Simulation summary

[PET-OMat-S (machine-learned potential)] Ni5Sn (R32), substitutional Zn on the Ni site (next to 9 Ni and 3 Sn), 1 of 20 replaced: energy of substitution = -0.1 eV
[DFT-r2SCAN] strontium pyroniobate (Sr2Nb2O7) (C2/m), (110) slab, 16.9 Å thick film: computed minimum vertical band gap = 4.394 eV [expt.: bulk Sr2Nb2O7 (layered perovskite, Cmc21): band gap 3.9 eV]
[DFT-r2SCAN] Al3BGa2Sb6 (Cm): formation energy from the elements = -0.1 eV atom⁻¹
[SOGGA11] Mo2Si10TaW2 (I4/mmm), substitutional Sn on the Si site (next to 5 Si, 1 Ta and 4 W), x_Sn = 10%: DOS within ~0.4 eV of EF = 0.207 states/eV per atom